The reaction Zr* + 4 F* + 2 CH4(g) → ZrF2(CH3)2(g) + 2 HF(g) at the added Zr atom (originally bonded to 6 F) on β-ZrF4(100) with one added ZrF4 unit (1.54 nm² cell) was studied in HSE06-D3(BJ)//r²SCAN+rVV10 (remark: r2SCAN+rVV10 missed its lab check on which materials etch), where its energy change of the overall reaction per etched atom equals 6.26 eV.

The etch step (*Si)2GeCl2 + Cl2(g) → (*Si)GeCl3 + *SiCl (Cl2 breaking the Ge-Si back bond; once the site has reacted with 1 Cl2) on Si$_{0.5}$Ge$_{0.5}$(100)(2×1) with one Cl per dimer atom (one Ge at the site coordinated before the step to Cl at 2.14 and 2.24 Å and Si at 2.37 and 2.46 Å, 1.22 nm² simulation cell) was studied in HSE06-D3(BJ)//r²SCAN+rVV10 (remark: r2SCAN+rVV10 missed its lab check on barriers; a lower path may exist; includes the strain of a crowded layer; one random arrangement of the alloy), where its forward activation barrier starting from the adsorbed reactant equals 0.73 eV, its energy of the transition state relative to the isolated reactants equals 0.51 eV, its reverse activation energy equals 2.89 eV and its E$_{a}$,overall (largest rise from any state to a later one) equals 0.73 eV.

Within PBE0-D3(BJ), gaseous Mg(thd)2 (thd: 2,2,6,6-tetramethyl-3,5-heptanedionato) is found to have an electric dipole moment of 0.00 D, an orbital energy of the HOMO of -6.61 eV, a computed HOMO-LUMO energy gap of 5.38 eV, a ZPE of 1485.6 kJ/mol, an absolute entropy at 298 K (standard state) of 810 J/(mol K) and a harmonic frequency of the strongest IR band of 1633 cm⁻¹.

Within r2SCAN, S substituting for Co at the coincidence interface of B20 CoSi(001) with O-terminated α-quartz SiO2(0001) (substituting for Co 0.8 Å from the interface plane, one solute atom per 1.54 nm², matched at 8:7 surface cells, rotated by 0°, SiO2 strained by 2.9% and 1.8%) (remark: not checked against measurements; an idealized interface, with no sites tried inside the SiO2; the partner has distorted; the host has moments that may be an artifact; the interface was relaxed in a higher electronic state; the solute relaxes over 1 Å off that site) is found to have an E$_{seg}$ relative to a substitutional site in bulk CoSi (negative if bound) of -5.14 eV.

Within r²SCAN+rVV10, a vacancy of O at the 180° domain wall on (100) in polar orthorhombic (Pca21) Hf0.5Zr0.5O2 (with the tetragonal pattern kept and the polar layers in register, cations ordered in planes that alternate along c, charge 0, defect at (0.25, 0.75, 0.25) of the non-polar parent's cell, 3-fold O site, one defect per 51 Å² of wall, wall moving with oxygen staying in its cation tetrahedron) (remark: not checked against measurements; the wall slides freely from some places; the fixed cell favours places midway through a step; depends on the cell's width) is found to have an activation energy for the domain wall to step through the defect (easier direction) of 0.039 eV, a domain-wall step barrier through the defect, harder direction of 0.043 eV, an overall energy barrier for the domain wall to pass the defect, easier direction of 0.415 eV and a ΔE$_{barrier}$ for the DW to pass the defect, overall, harder direction of 0.446 eV.

gaseous GaCl2(OiPr) (name: dichloro(isopropoxo)gallium) was studied in ωB97X-D3(BJ), where its energy of zero-point vibrations equals 2.765 eV.

Within ωB97M-V//r²SCAN+rVV10 with a CCSD(T) cluster correction, the reaction O-H* + SiMe3Cl + NMe3 → O-SiMe3* + NMe3·HCl (first ligand exchange) on α-cristobalite SiO$_{2}$(101) with 4.9 Q3 silanols (single Si-OH) per nm² (A = 1.63 nm² per surface cell) (remark: r2SCAN+rVV10 missed its lab check on barriers; a lower path may exist; the relay never takes the proton) is found to have a surface reaction barrier from the adsorbed reactant, E$_{act}$ of 1.29 eV, an apparent activation energy (TS relative to the separated reactants) of -0.14 eV and an E$_{b}$,rev referenced to the adsorbed products of 1.31 eV.

the gas-phase dissociative ionization e⁻ + BF3(OH2) → BF3 + H2O⁺ + 2 e⁻ was studied in r²SCAN-D4//ωB97X-D3(BJ) (remark: not checked against measurements), where its 0 K thermochemical threshold energy equals 12.71 eV.